First-principles data

W₃Re [P4/mmm] / rSCAN / V/N 15.5 Å^3/atom
VTe₂ (vanadium ditelluride), 2D form / r2SCAN / ionisation energy 5.32 eV